{"compound": "Ca3Ag2Zn", "space_group": "Cmmm", "system": "(100) surface, 5.1 Å film", "method": "rev-vdW-DF2", "remark": "doubtful: it includes the strain energy of another functional's geometry", "surface energy [J/m²]": 0.7}
{"compound": "Ti5In", "space_group": "P-62m", "system": "neutral In vacancy, In-rich environment, 36 atoms per supercell", "method": "DFT (r2SCAN)", "defect formation energy [eV]": 3.5}
{"compound": "In3AsS3 (010) surface", "space_group": "Cm", "system": "slab thickness = 4.0 Å", "method": "rMS-RPBEl", "calculated band gap [eV]": 1.7}
{"compound": "1T-SiTe2", "system": "Cu atom occupying a Si lattice site, 1 of 9 replaced", "method": "r²SCAN+rVV10", "substitution energy [eV]": 0.1}
{"compound": "Zr5AlPb2", "space_group": "C2/c", "system": "Ge substituting for Al, 1 in 4", "method": "r²SCAN+SOC", "remark": "doubtful: it includes the strain energy of another functional's geometry", "substitution energy [eV]": -1.0}
{"compound": "Al3PO7", "space_group": "R3m", "system": "neutral Al vacancy, 33-atom cell", "method": "AM05+SOC", "net spin moment of the cell [μB]": 2.999, "largest spin moment on one atom [μB]": 0.548, "largest orbital moment on one atom, in size [μB]": 0.013}
{"compound": "CoPdNi4 (11-20) surface", "space_group": "P3m1", "system": "slab thickness = 3.8 Å", "method": "AM05", "work function [eV]": 4.1}
{"compound": "BaIr2B2 (101) surface", "space_group": "I4/mmm", "system": "slab thickness = 11.1 Å", "method": "HSEsol", "calculated band gap [eV]": 0.0}
{"compound": "InGa5P6", "space_group": "Pmm2", "system": "neutral P-on-Ga antisite (site 3 of 3), 24-atom cell", "method": "DFT (r2SCAN)", "remark": "doubtful", "net spin moment of the cell [μB]": 0.111, "largest spin moment on one atom [μB]": 0.017}
{"compound": "WCrFeAl", "space_group": "F-43m", "method": "hybrid DFT (HSE06)", "density of states within about 0.4 eV of the Fermi level [states/eV per atom]": 0.502, "spin polarisation near the Fermi level [%]": -98.59, "largest spin moment on one atom [μB]": 1.953}
{"compound": "Y3CuSiS7", "space_group": "P63", "method": "DFT-PBEsol", "calculated widest gap near the Fermi level [eV]": 1.608, "calculated gap between filled and empty levels [eV]": 1.608}
{"compound": "BaSrPdGa", "space_group": "R3m", "method": "MVS", "density of states within about 0.2 eV of the Fermi level [states/eV per atom]": 1.043, "mean Fermi velocity [10⁵ m/s]": 2.921}
{"compound": "Y2Sc6Sb3As5", "space_group": "Imm2", "method": "TM", "remark": "doubtful: it includes the strain energy of another functional's geometry", "energy of mixing from YSc3Sb4 and YSc3As4 in the Cmmm structure [meV/atom]": 58.09}
{"compound": "In2Ga13Al9N15P9", "space_group": "P31m", "system": "dopants close together", "method": "DFT-PBEsol", "density of states within about 0.4 eV of the Fermi level [states/eV per atom]": 0.110}
{"compound": "Cr", "space_group": "Pm-3n", "method": "hybrid DFT (HSE06)", "density of states within about 0.2 eV of the Fermi level [states/eV per atom]": 0.286}
{"compound": "RuPtNiAl3", "space_group": "P4mm", "system": "neutral Ni antisite on the Pt site, supercell of 24 atoms", "method": "hybrid DFT (HSE06)", "density of states within about 0.4 eV of the Fermi level [states/eV per atom]": 0.224}
{"compound": "MgZn3Mo4O16", "space_group": "C2", "method": "PET-OMAD-S (machine-learned potential)", "transverse speed of sound in a polycrystal [km/s]": 2.446, "elastic Debye temperature [K]": 372.0}
{"compound": "SnTe2", "space_group": "P42/nmc", "method": "r²SCAN+D3(BJ)", "elastic constant C44 [GPa]": 7.20, "Poisson's ratio (Hill average)": 0.327}
{"compound": "CdZn7S6Te2", "space_group": "P3m1", "system": "neutral Zn interstitial, 48-atom cell", "method": "hybrid DFT (HSE06)", "calculated widest gap near the Fermi level [eV]": 0.901, "calculated gap between filled and empty levels [eV]": 0.901}
{"compound": "Ti4Ni3", "space_group": "R-3", "method": "r²SCAN+rVV10", "density of states within about 0.4 eV of the Fermi level [states/eV per atom]": 1.174}
{"compound": "B4PAs2Sb (11-20) surface", "space_group": "R3m", "system": "slab thickness = 8.5 Å", "method": "r²SCAN+rVV10", "ionization potential [eV]": 5.2}
{"compound": "epsilon-FeSi-type NiSi", "system": "Ti atom occupying a Si lattice site, 1 of 16 replaced", "method": "DFT-PBEsol", "substitution energy [eV]": -0.6}
{"compound": "EuPt2Si2", "space_group": "C2/m", "system": "Sb atom occupying a Si lattice site, 1 of 12 replaced", "method": "DFT (r2SCAN)", "substitution energy [eV]": 0.7}
{"compound": "CaAsSe3", "space_group": "P1", "system": "Sb atom occupying a Se lattice site (site 4 of 6), 1 of 18 replaced", "method": "PET-MAD-S 1.6 (machine-learned potential)", "substitution energy [eV]": 1.2}
{"compound": "TiNb2", "space_group": "I4/mmm", "method": "hybrid DFT (HSE06)", "remark": "doubtful: it includes the strain energy of another functional's geometry", "energy of formation [eV per atom]": 0.1}
{"compound": "Ba4Cu4Co2O4SeS3", "space_group": "Amm2", "method": "DFT (r2SCAN)", "remark": "doubtful", "energy of formation [eV per atom]": -1.5}
{"compound": "FrAg2CuTeS", "space_group": "Cm", "method": "LAK", "remark": "doubtful: it includes the strain energy of another functional's geometry", "energy of mixing from FrAg2CuTe2 and FrAg2CuS2 in the C2/m structure [meV/atom]": 5.035}
{"compound": "In3AlAs2Sb2", "space_group": "Pmm2", "method": "hybrid DFT (HSE06)", "calculated widest gap near the Fermi level [eV]": 0.495, "calculated gap between filled and empty levels [eV]": 0.495}
{"compound": "MgZn2O3", "space_group": "Pm", "system": "neutral O vacancy (site 2 of 6), 24-atom cell, from the pure elements", "method": "DFT-PBEsol", "defect formation energy [eV]": 4.3}
{"compound": "CuGeAsTe", "space_group": "R3m", "method": "hybrid DFT (HSE06)", "density of states within about 0.4 eV of the Fermi level [states/eV per atom]": 0.190}
{"compound": "CsRbHCl", "space_group": "R3m", "system": "neutral Cs interstitial, 28-atom supercell, elemental reference states", "method": "optB88-vdW", "remark": "doubtful: it includes the strain energy of another functional's geometry", "defect formation energy [eV]": 2.0}
{"compound": "NbPdZn2", "space_group": "P4/mmm", "method": "DFT-PBEsol", "elastic constant C13 [GPa]": 158.9, "elastic constant C33 [GPa]": 156.4, "elastic constant C44 [GPa]": 110.6, "Poisson's ratio (Hill average)": 0.385, "longitudinal speed of sound in a polycrystal [km/s]": 4.769, "transverse speed of sound in a polycrystal [km/s]": 2.061}